DFT results

We ran PBEsol on trigonal CsZnInCl$_{6}$ (P312) and found that its Hill shear modulus is 7.58 GPa, its aggregate Young's modulus Y (VRH) is 20.11 GPa, its C11 is 36.92 GPa, its C12 is 17.06 GPa and its C13 is 12.77 GPa.